First-principles data

Q: What does r2SCAN+D3(BJ) give for PbCdSSe [R3m] (at 4 GPa)?
A: The average electron effective mass is 0.22 m₀.